MoNb2 [P-3m1] by PBEsol => lowest optical phonon at the zone centre (negative if imaginary) 176.1 cm⁻¹
cubic perovskite PbCsF3 by CHGNet 0.3.0 (machine-learned potential) => lowest optical phonon at the zone centre (negative if imaginary) -104.8 cm⁻¹
GeSi4C5 [I-4m2] by PET-MAD-S 1.6 (machine-learned potential) => lowest optical phonon at the zone centre (negative if imaginary) 186.0 cm⁻¹
HgZnSeTe [P3m1] by r²SCAN => lowest optical phonon at the zone centre (negative if imaginary) 25.04 cm⁻¹
CdHgSe2 [Pmn21] by r²SCAN => lowest optical phonon at the zone centre (negative if imaginary) 17.07 cm⁻¹